Computed values

[PBEsol] Ru_Al substitutional defect at the (101) symmetric [010]-tilt grain boundary in θ-CuAl₂, 1 solute atom per 0.92 nm² (remark: not checked against measurements; a lower structure of the clean boundary exists): ΔW_sep per solute atom (Rice-Wang), as-cleaved solute site, negative for embrittlement = 0.73 eV
[transition-state theory on optB88-vdW//r2SCAN+rVV10] (0001) surface of wurtzite CoO bearing 5.7 bridging OH groups per square nanometre, representing cobalt native oxide, bis(ethylcyclopentadienyl)ruthenium adsorbed on a full inhibitor layer of acetic acid (bound by AcOH + OH* → C2H3O2* + H2O; 5.7 per nm²), A = 1.40 nm² per cell (remark: not checked against measurements; this method nearly closes the oxide's gap; with estimated vibrations): 150 °C rate constant for desorption as the intact molecule, as log10(k/s⁻¹) = 9.7, 250 °C rate constant for desorption as the intact molecule, as log10(k/s⁻¹) = 11.4, 350 °C rate constant for desorption as the intact molecule, as log10(k/s⁻¹) = 12.5
[rev-vdW-DF2] CO₂ adsorbed on the N-terminated (101̄1) surface of ε-TaN: minimum adsorbate–surface O–Ta distance = 2.14 Å, minimum adsorbate–surface C–Ta distance = 2.20 Å, largest O-C bond length inside the adsorbate = 1.46 Å
[PBEsol + Boltzmann transport with a constant mean free path] monoclinic Pt₂LaGe₂ in P2₁/c, #14, r2SCAN-optimized geometry with lattice parameters b < c < a (remark: not checked against measurements): Δρ⊥/ρ0 (orbital, averaged over three axes, Bλ = 100 T·nm) = 4.5 %, Δρ⊥/ρ0 (orbital, averaged over three axes, Bλ = 1000 T·nm) = 93 %, ordinary (orbital) longitudinal magnetoresistance averaged over three axes at a field–mean-free-path product of 100 T nm = 2.3 %, ordinary (orbital) longitudinal magnetoresistance averaged over three axes at a field–mean-free-path product of 1000 T nm = 32 %
[LAK on r2SCAN geometries] glassy In₂O₃, In atom (bonded to 5 O; 2.69 Å from the defect) at interstitial H (charge +1; as a hydroxyl; nearest metals In at 2.5 Å, In at 2.5 Å, In at 2.7 Å, In at 2.8 Å and In at 2.9 Å) (remark: such values missed their lab check, which had only other elements; a learned potential made the glass; the sign means little, as η is near 1): ¹¹⁵In nuclear quadrupole coupling constant (C_Q) = 126 MHz
[ωB97M-V without VV10//ωB97X-D3(BJ)] gaseous Rh(O)H, name: hydridooxorhodium (remark: not checked against measurements): isotropic static electronic polarizability = 6.14 Å3
[r2SCAN-D4//ωB97X-D3(BJ)] gaseous Zr(OiPr), name: isopropoxozirconium: quartet-state electronic energy with respect to the doublet state = 0.08 eV
[PBE0-D3(BJ)] the gas-phase reaction Sn(NEtMe)4 → SnH(NEtMe)3 + MeN=CHMe (remark: not checked against measurements): heat of reaction at 298 K (ΔH, negative if exothermic) = 82.9 kJ mol⁻¹, entropy of reaction, ΔS_rxn (T = 298 K, P = 1 bar) = 185 J/(mol K)